Calculated properties

According to optB88-vdW on rev-vdW-DF2 geometries, an ordered monolayer of the thiol C12H23F3S (R-SH → RS* + H*, R = 12,12,12-trifluorododecyl, H* on a surface anion) on clean rutile SnO2(110) (molecular coverage 2.33 nm⁻², 1 per periodic cell) (remark: this kind of calculation missed its lab check; sensitive to the slab's thickness; such changes were mostly too negative) has a change in work function on coating (the step in the vacuum level, with no band bending) of -0.90 eV.

At the HSE06 ΔSCF on r²SCAN+rVV10 geometries level, an O atom (bonded to 2 Si of the surface) of reacted N2O (split into N2 (with no bond to the surface) and O (on Si)) on OH/H-terminated Si0.5Ge0.5(100) (OH on Si and H on Ge of each dimer, alternating sides along the row) (surface coverage 0.82 nm⁻²) (remark: not checked against measurements; one random arrangement of the alloy; other products may be lower) shows a core-level O 1s binding-energy shift (relative to O bonded to N in gaseous N2O) of -6.11 eV.

According to rev-vdW-DF2, surface step Hf(N(CH3)2)3(NH)* → Hf(N(CH3)2)3* + NH*, HfN(100), Hf/N termination (remark: this method missed its lab check) has an activation barrier from the adsorbed reactant of 2.12 eV.

At the r2SCAN meta-GGA level, vacancy-mediated La diffusion in TiSi (space group Pnma) (on the Si site, paired with a V_Si, axes b < c < a) (remark: in the lowest pair an atom of Ti has filled the Si vacancy and left its own site empty) shows a Bader charge of La (in the lowest state) of 0.77 e, a magnetic moment of La (in the lowest state) of 0.09 μB, a relaxation volume (in the lowest state) of 11.9 Å³, a shortest La-Ti distance (in the lowest state) of 2.69 Å and a shortest La-Si distance (in the lowest state) of 2.97 Å.

According to optB88-vdW on rev-vdW-DF2 geometries, an ordered monolayer of the thiol C11H24OS (R-SH → RS* + H*, R = 11-hydroxyundecyl, H* on a surface anion) on bare AlN(10-10) (3.24 molecules per nm², 1 per cell) (remark: this kind of calculation missed its lab check; such changes were mostly too negative) has a change in work function on coating (the step in the vacuum level, with no band bending) of -1.71 eV.

At the HSE06 hybrid DFT level, a Ta-for-Ga substitution in α-GaN (charge +1, spin 1/2, about Cs symmetry, nucleus: Ta with 4 N at 1.98 to 2.05 Å, part of the defect and with the most spin) shows a net spin on the atom (in its Voronoi cell) of 0.689 electrons, a net s spin on the atom (in its PAW sphere) of 0.122 electrons and a net d spin on the atom (in its PAW sphere) of 0.657 electrons.

At the HISS level, a Ga-site vacancy close to the Al2O3/In0.5Ga0.5As(001) interface (As-terminated substrate) (8.3 Å into the In0.5Ga0.5As from interface 1, the upper As-terminated (001) face of In0.5Ga0.5As against Al2O3, at a site bonded to 4 As, Fermi level at the VBM of In0.5Ga0.5As, against α-Ga) (remark: one site in one model; not converged with the cell's size; a hybrid's energy for a metal is a doubtful reference; not checked against measurements) shows a formation energy (charge -2) of 5.08 eV.

At the PBEsol on r²SCAN geometries level, vacancy-mediated Hf diffusion in Ni3Si (space group Pm-3m) (from substitutional Hf on the Ni sublattice plus an Ni vacancy, the most stable pair having Hf on an Si site) (remark: not checked against measurements; an upper bound; activation energies built on it missed their lab check) shows a migration barrier (in all three dimensions) of 1.31 eV and a top of the highest hop in which the guest moves (above the lowest guest-vacancy pair) of 0.14 eV.

At the HSE06 ΔSCF level, an O atom (bonded to 1 H at 1.02 Å and 1 N at 1.36 Å with an angle of 106°; bonded to the added H and N; 3.6 Å into the amorphous InGaZnO4 from the interface) at N on O's site with added H (charge +5; spin moment 1 μB; 3.7 Å into the amorphous InGaZnO4 from the interface) in a stack of a-Al2O3-coated a-InGaZnO4 (remark: atoms' shifts narrowly missed their lab check; one small model of the interface; the mean of any spin-split line; includes a wider rearrangement of the stack; an unsure alignment; atoms move off their sites) shows a core-level O 1s binding-energy shift (relative to the same atom without the defect) of 3.62 eV.

According to HISS, V_O near the m-ZrO2(001)/a-SiO2 interface (site 1.8 Å inside monoclinic ZrO2, counted from interface 2, coordinated to 3 Zr) (remark: one site in one model; the same calculation in HSE06 missed its lab check) has an effective correlation energy U (charge 0) of 1.20 eV and an effective correlation energy U (charge -1) of 0.09 eV.

According to RPBE, an ordered alloy formed by replacing 1 out of every 8 Ga atoms with C in GaAs (space group F-43m) (F-43m Ga7CAs8 cell, zero net charge, [111] tensile loading, transverse and shear stresses relaxed) (remark: the structure may change to another form before the highest stress) has a true tensile stress (at 18.4% tensile strain) of 6.91 GPa and a true tensile stress (at 20.9% tensile strain) of 6.75 GPa.

According to rev-vdW-DF2 on r²SCAN+rVV10 geometries, single zirconium adatom on suspended monolayer GaSe without defects (remark: the same calculation in r2SCAN+rVV10 missed its lab check; may not be converged; the atom pulls one of the sheet's from its place) has a binding energy (at its deepest site, against the free atom, positive if bound) of 5.22 eV and an energy relative to the free atom (at the transition state for passing through) of -3.00 eV.

According to r²SCAN+rVV10, Mg_5 cluster on the hydroxylated (-111) surface of monoclinic HfO2 with 2.3 nm⁻² terminal OH and 2.3 nm⁻² bridging OH (lowest-lying isomer found, unreacted with the support) (remark: this method missed its lab check; may include a change of the surface itself) has an energy to detach one atom as an isolated adatom of 0.20 eV.

According to DD-PBE0 on HSE06 geometries, Al on Zr's site next to Ga on Hf's site in HfZrO4 (space group Pc) (polar orthorhombic phase, Hf and Zr in alternate (001) planes, charge -1, spin 1/2, about C1 symmetry, nucleus: O with 1 Zr at 2.02 Å and 2 Hf at 2.02 to 2.11 Å, 2.82 Å from the atom with the most spin) (remark: this charge is never the stable one) has an isotropic ¹⁷O hyperfine coupling a of -3.14 MHz, an axial ¹⁷O hyperfine coupling b (A∥ = a + 2b) of -3.10 MHz, a quadrupole coupling eQVzz/h of ¹⁷O of -1.03 MHz and a net spin on the atom (in its Voronoi cell) of 0.016 electrons.

According to r²SCAN+rVV10, Ge,Sn co-doped antipolar orthorhombic Pbca ZrO2 with 3.12% Ge and 3.12% Sn on the cation sites (fully relaxed, single Zr30GeSnO64 SQS) has an effective coordination number of Ge of 5.8, a mean bond length of Ge of 1.955 Å, an effective coordination number of Zr of 6.8, a mean bond length of Zr of 2.148 Å, an effective coordination number of Sn of 6.8 and a mean bond length of Sn of 2.124 Å.

At the r²SCAN + transition-state theory level, an O vacancy in amorphous In-Ga-Zn oxide (In:Ga:Zn = 1:1:2) (remark: a learned potential made the glass; not checked against measurements) shows a standard deviation over samples of the activation energy of the defect's diffusivity (charge +2, 100 to 400 °C) of 0.12 eV.

According to PBE0-D3(BJ)//ωB97X-D3(BJ), the gas-phase dissociative ionization e⁻ + Co(vtms)(CO)(NO) → Co(vtms)(NO)⁺ + CO + 2 e⁻ (vtms: vinyltrimethylsilane) (remark: not checked against measurements; a ground state's spin is unsure) has a thermochemical threshold energy at 0 K of 7.89 eV.

According to rev-vdW-DF2 on r²SCAN+rVV10 geometries, one S atom on free-standing graphene with a six-atom hole (one ring) whose 6 rim atoms each carry one F (remark: r2SCAN+rVV10 missed the one such barrier measured; the atom probably desorbs more easily than it passes; partly strain, at r2SCAN+rVV10's lattice constant) has a barrier to pass through the sheet from where it lands of 1.77 eV.

At the r²SCAN+rVV10//rev-vdW-DF2 level, solid In2(C2H6NO)2(Et)4 (C2H6NO has SMILES NCC[O-]) (molecular crystal, SG P21/c, 2 f.u./primitive cell, hypothetical packing modeled on the Al analog) (remark: the same calculation in rev-vdW-DF2 missed its lab check on differences between like compounds; melting and decomposition are ignored) shows a log10 of the vapor pressure in Pa (25 °C) of -4.9, a log10 of the vapor pressure in Pa (75 °C) of -1.6, a log10 of the vapor pressure in Pa (125 °C) of 0.8, a log10 of the vapor pressure in Pa (175 °C) of 2.7 and a sublimation temperature at a vapor pressure of 1 Torr of 432 K.

At the r2SCAN meta-GGA level, a Mg-for-Si substitution complexed with a P-for-C substitution in 4H-SiC (space group P63mc) (on the quasi-cubic site of C and the quasi-cubic site of Si, net spin 3 μB at charge +2 and 2 μB at charge +1) (remark: the spin is unsure; one charge would lose its carrier to a band; such energies were too low in their lab check) shows a vertical emission energy if radiative (electron capture at charge +2) of 2.57 eV.

At the r2SCAN meta-GGA level, Sn replacing In, plus added F, near the interface of an amorphous HfO2 layer on amorphous In2O3 (within non-crystalline In2O3, 0.3 Å from interface no. 1) (remark: one site in one model; includes a wider rearrangement of the stack; not checked against measurements) shows a binding energy (positive if bound) relative to interstitial F 5.8 Å into the amorphous In2O3 (Fermi level at the VBM of amorphous In2O3) of 0.66 eV.

According to r2SCAN meta-GGA, an In atom (bonded to 6 O; 3.96 Å from the defect) at an O vacancy holding one H (charge +1; as H on metal; the missing O was bonded to 2 In, 1 Ga and 1 Zn; nearest metals Ga at 1.9 Å, Zn at 2.1 Å, In at 2.3 Å, In at 2.7 Å and In at 3.2 Å) in non-crystalline In–Ga–Zn oxide with [In]:[Ga]:[Zn] = 3:2:1 (remark: not checked against measurements; a learned potential made the glass; without the cell's charged background, about 0.2 eV higher per unit of positive charge; with the core hole its sign may differ) has an initial-state In 1s binding-energy shift (relative to its element's mean in the defect-free film) of 0.20 eV and an initial-state In 1s binding-energy shift (relative to the same atom without the defect) of 0.02 eV.

According to RPBE//r²SCAN+rVV10, the etch step (*N)2(*NH)SiF + HF(g) → (*N)2SiF2···*NH2 (HF adding across the Si-N back bond (to *NH); biaxially strained by +2%) on (0001) surface of β-Si3N4 terminated by NH2 (6.0 nm⁻²) and NH (6.0 nm⁻²) (1.56 nm² slab model) (remark: r2SCAN+rVV10 missed its lab check on barriers; a higher saddle may lie on the way) has an activation barrier (from the adsorbed state) of 1.54 eV.

According to r²SCAN+rVV10 on r²SCAN geometries, brittle cleavage along a (0001) sheet of Rh solutes occupying Ru lattice sites in Ru (space group P63/mmc) (Γ_Rh = 3.95 nm⁻² (1 per 4 primitive 2D cells), cell charge q = 0, cleaved between atomic planes spaced by 2.13 Å) (remark: the same calculation in r2SCAN missed its lab check) has a change in the relaxed work of separation per Rh atom (its segregation energy from the crystal to the new surface, negative if it embrittles) of -0.33 eV and a relative change in the relaxed work of separation (from the pure crystal's) of -3.2 %.

According to rev-vdW-DF2//r²SCAN+rVV10, the ligand transfer O* + COCl2 → O-COCl* + Cl*, which hands Cl to a top Si atom (originally bonded to 4 O) on amorphous SiO2 with 1.4 free OH groups per square nanometre (A = 1.45 nm² per surface cell) (remark: not checked against measurements; one patch of a glass that a learned potential made; the site is in a strained three-membered ring; the surface is metastable, as it has a lower form) has an adsorption energy before reaction (negative if bound) of -0.46 eV, a reaction energy (from the separated reactants to the product) of -1.16 eV and a reaction energy (from the separated reactants to the product, at the best site found) of -1.42 eV.

At the DFT (PBEsol) level, polar orthorhombic (Pca21) Hf0.75Zr0.25O2 with Ga on 12.5% of the cation sites and compensating vacancies on 3.12% of the O sites (stress-free, one quasi-random Hf21Zr7Ga4O62 cell) (remark: not checked against measurements) shows a Hill bulk modulus of 186 GPa and a Hill shear modulus of 82 GPa.

At the binary-encounter-Bethe (BEB) theory on G0W0 levels//ωB97X-D3(BJ) level, gaseous SiF(SH) (name: fluoro(sulfanyl)silicon) (remark: this method missed its lab check) shows a peak total electron-impact ionization cross section of 8.31 Å².

At the r2SCAN meta-GGA level, an O atom (bonded to 3 Ga; 3.09 Å from the defect) at an O vacancy with one H 2.1 Å away (charge -1; as H on metal; the missing O was bonded to 2 In, 1 Ga and 1 Zn; the metals nearest to the vacant site are In at 1.3 Å, In at 2.1 Å, Ga at 2.3 Å, Zn at 2.7 Å and Ga at 3.4 Å) in amorphous InGaZnO4 (cooled at 3 K/ps) (remark: such values missed their lab check; a learned potential made the glass; metals trap two of the electrons, and in HSE06 such forms are almost never as stable as charge +1) shows a quadrupole coupling C_Q of ¹⁷O of 3.71 MHz and a field-gradient asymmetry η of 0.71.

According to harmonic transition-state theory on RPBE//rev-vdW-DF2, Al(CH3)2Cl(ad) → Al(CH3)2(ad) + Cl(ad) on Al/Ni-terminated NiAl(110) precovered with 22.4 × 10¹⁴ Ni atoms/cm² (lateral cell area: 0.94 nm²) (remark: an adsorbed state may be short-lived; the surface itself rearranges; the layer rearranges into a lower form than its reference; the layer rearranges into a higher form than its reference, and a lower one may exist) has a log10 of the backward rate constant in s⁻¹ (300 °C, per site at unit coverages) of 7.1.

According to rev-vdW-DF2, an ordered monolayer of the carboxylic acid C8H8O2 (R-COOH → RCOO* + ½ H2, R = benzyl) on bare W(110) (4.72 molecules per nm², 2 per cell) (remark: this kind of calculation missed its lab check; a carboxylate has bent over, and binds through its carbon too) has a monolayer thickness (from the uncoated surface's top atom to the molecules', not counting H) of 7.3 Å.

At the r²SCAN+rVV10 level, a surface Ga atom (bonded to 4 O, and to Cl of the adsorbate; 0.3 Å below the adsorbate-free surface's top heavy atom) beside intact adsorbed MoO2Cl2 on bare β-Ga2O3(010) (coverage 0.73 per nm²) (remark: the surface is metastable, as it has a lower form; at best metastable, as a reacted form is lower) shows a shortest bond length Ga-O of 1.80 Å, a longest bond length Ga-O of 2.19 Å and a bond length Ga-Cl (to the adsorbate) of 2.29 Å.

According to r2SCAN meta-GGA, an O atom (bonded to 1 Ga and 2 Zn; 2.69 Å from the defect) at an O vacancy holding one H (charge -1; as H on metal; the missing O was bonded to 1 Ga and 3 Zn; nearest metals Ga at 1.7 Å, Zn at 1.9 Å, Zn at 2.1 Å, Zn at 2.3 Å and Ga at 3.5 Å) in amorphous GaZnO_x (Ga/Zn = 1/2) (remark: such values missed their lab check; a learned potential made the glass; metals trap two of the electrons, and in HSE06 such forms are almost never as stable as charge +1; the sign means little, as η is near 1) has a quadrupole coupling C_Q of ¹⁷O of 4.42 MHz and a field-gradient asymmetry η of 0.94.